| Formula | Symmetry | Case | Method | Remark | Result |
|---|---|---|---|---|---|
| wurtzite manganese(II) selenide | - | - | SCAN+rVV10 | not the ground state | net magnetic moment μ 2.50 μB per atom |
| ZnAl2O4 spinel | Fd-3m | Hf substituting for Al, 1 in 16 | r2SCAN | doubtful | substitutional energy 2.67 eV |
| GeC | P2/m | neutral C vacancy (site 2 of 2), 32-atom cell | SOGGA | doubtful: the moment doesn't fit the electron count, so bands are partly filled on this k-mesh | calculated E$_{gap}$ (HOMO-LUMO) 0.000 eV |
| Mn$_{4}$MoV$_{5}$(101) surface | P4/mmm | 11.3 Å thin film | OFR2 | - | E$_{vac}$ − E$_{F}$ 4.01 eV |
| CeKSiS$_{4}$ | P2$_{1}$/m | N$_{S}$ (site 2 of 3), N doping level: 6.25% | LDA+U | - | total spin moment m$_{s}$ of the cell 3 μ_B; largest single-site spin moment (m$_{max}$) 0.993 μ_B |
| Ag2GeS2Se | Cmc21 | - | HSE06 | - | calculated band gap 1.51 eV |
| Ba2Cu2Cd2S5 | C2/m | (100) surface, 6.6 Å film | r²SCAN+SOC | - | VBM depth below vacuum 3.40 eV |
| PdRuGeSi | Pmn2$_{1}$ | - | OFR2 | doubtful: it includes the strain energy of another functional's geometry | ΔH$_{f}$ -0.48 eV/atom |